Calculated properties

In5AlP4As2 [P3m1], under biaxial strain of +2.4% in the (0001) plane / evGW0@r²SCAN / calculated electronic band gap: 1.13 eV
RbAgTe [P-6m2] / DFT-HSE06 / calculated electronic band gap: 1.18 eV
Cd2Sn2S3Te [Amm2] / DFT-HSE06 / calculated electronic band gap: 0.00 eV
SrBi2O6 [P-31m], 6 GPa / DFT-HSE06 / calculated electronic band gap: 2.92 eV [measured: SrBi2O6 (PbSb2O6 type, P-31m) at ambient pressure: band gap = 1.93 eV]
InCuHfSe3 [Cmcm] / DFT-HSE06 / calculated electronic band gap: 0.71 eV
Sc3Al2N5 [R-3m] / DFT-HSE06 / calculated electronic band gap: 1.57 eV
LaBi2O4Br [P4/mmm], uniaxial strain ∥ [100]: +0.8% / DFT-HSE06 / calculated electronic band gap: 2.03 eV
Ba2SeH2 [Fmmm] / DD-r²SCANH / calculated electronic band gap: 3.67 eV